Formula & Space group & Theory & N(E_F) [per eV per atom] \\
\hline
La2MnRh4As3 & P-4m2 & r²SCAN & 0.54 \\
NbV5Mo4 & P4/mmm & r²SCAN & 0.90 \\
TaNi2Ru & P4/mmm & r²SCAN & 0.64 \\
ZrCuSn2 & P4/nmm & r²SCAN & 0.49 \\
Li3ErSb2 & P-3m1 & r²SCAN & 0.010 \\
Y10Si6B & P-31m & r²SCAN & 0.44 \\
Nb2Cr4Si5 & Ibam & r²SCAN & 0.53 \\
Ti5IrPt4 & P4/mmm & r²SCAN & 0.64 \\